Calculated properties

[r2SCAN] Pb2O3 (P21/c): pressure coefficient of the highest-frequency mode = 8.1 cm-1/GPa, Gruneisen parameter of the highest phonon mode = 1.11, minimum phonon Gruneisen parameter with a low-frequency cutoff of 50 cm-1 = -1.4, modulus of volume elasticity = 77 GPa
[r2SCAN + SOC] TaO2 (Pbca), electrons (remark: The undoped crystal's own electrons and holes change the coefficient by 10 μV/K or more up to 10²⁰ per cm³ at 300 K, up to 10²⁰ at 600 K and up to 10²⁰ at 900 K, and the second set's often at heavier doping and lower temperature too. Those values hang on the overlap, and on giving electrons and holes the same relaxation time. r2SCAN can close a real gap. HSE06 gives these bands a gap of 0.45 eV): (S²σ/τ)_max at room temperature = 2.9 ×10¹⁰ W/(m K² s), (S²σ/τ)_max at T = 600 K = 8.5 ×10¹⁰ W/(m K² s), (S²σ/τ)_max at T = 900 K = 15 ×10¹⁰ W/(m K² s)
[HSE06 + SOC] rhombohedral K2LiAlH6 (R-3m, rhombohedral), hole-type charge carriers: thermopower at room temperature for a doping level of 1e+18 cm⁻³ = 568 uV/K, thermopower at room temperature for a doping level of 1e+19 cm⁻³ = 370 uV/K, thermopower at room temperature for a doping level of 1e+20 cm⁻³ = 183 uV/K, thermopower at room temperature for a doping level of 1e+21 cm⁻³ = 59 uV/K
[r2SCAN + SOC] 2H-aluminum phosphide, electron carriers: maximum power factor divided by relaxation time at room temperature with a Seebeck coefficient magnitude of at least 100 μV/K = 24 ×10¹⁰ W/(m K² s)
[r2SCAN] tetragonal Ti2Ta2In (I4/mmm, tetragonal): a-axis resistivity at room temperature = 22 μΩ cm, resistivity parallel to c at room temperature = 170 μΩ cm
[r2SCAN+U] orthorhombic Mn3SiO4F2 (Pnma, orthorhombic): root-mean-square displacement of oxygen atoms along a at 298 K = 0.093 angstrom, RMS atomic displacement (O, b axis, 298 K) = 0.089 angstrom, rms displacement of O along c at 298 K = 0.080 angstrom, root-mean-square displacement of fluorine atoms along a at 298 K = 0.101 angstrom, RMS atomic displacement (F, b axis, 298 K) = 0.118 angstrom, rms displacement of F along c at 298 K = 0.113 angstrom
[r2SCAN] monoclinic BiRuS (P21/c, monoclinic), at 600 K: wavenumber below which vibrational modes carry 50% of the heat current = 41 cm⁻¹, wavenumber below which vibrational modes carry 90% of the heat current = 79 cm⁻¹
[r2SCAN] orthorhombic indium oxyhydroxide (InO(OH)) (Pmn21, orthorhombic): shortest O–H bond length = 1.02 angstrom, shortest In–O bond length = 2.13 angstrom
[HSE06 + SOC] tetragonal Ba3SrTi4O12 (I4mm, tetragonal), electron carriers: thermopower at room temperature for a doping level of 1e+18 cm⁻³ = -516 uV/K, thermopower at room temperature for a doping level of 1e+19 cm⁻³ = -321 uV/K, thermopower at room temperature for a doping level of 1e+20 cm⁻³ = -146 uV/K, thermopower at room temperature for a doping level of 1e+21 cm⁻³ = -32 uV/K
[HSE06 + SOC] SrLaAuO3 (Cmcm), electrons: thermopower at 600 K for a doping level of 1e+18 cm⁻³ = -644 uV/K, thermopower at 600 K for a doping level of 1e+19 cm⁻³ = -446 uV/K, thermopower at 600 K for a doping level of 1e+20 cm⁻³ = -248 uV/K, thermopower at 600 K for a doping level of 1e+21 cm⁻³ = -63 uV/K
[r2SCAN + SOC] tetragonal Tl2HgSiSe4 (I-42m, tetragonal), electron carriers (remark: The undoped crystal's own electrons and holes change the coefficient by 10 μV/K or more up to 10¹⁸ per cm³ at 900 K, and the second set's often at heavier doping and lower temperature too. Those values hang on the gap, and on giving electrons and holes the same relaxation time. r2SCAN usually makes a gap too narrow. HSE06 gives these bands a gap of 1.10 eV): (S²σ/τ)_max at room temperature = 5.0 ×10¹⁰ W/(m K² s), (S²σ/τ)_max at T = 600 K = 16 ×10¹⁰ W/(m K² s), (S²σ/τ)_max at T = 900 K = 28 ×10¹⁰ W/(m K² s)
[HSE06 + SOC] ZnTiN2 (Pna21), electrons: thermopower at 900 K for a doping level of 1e+18 cm⁻³ = -714 uV/K, thermopower at 900 K for a doping level of 1e+19 cm⁻³ = -516 uV/K, thermopower at 900 K for a doping level of 1e+20 cm⁻³ = -321 uV/K, thermopower at 900 K for a doping level of 1e+21 cm⁻³ = -154 uV/K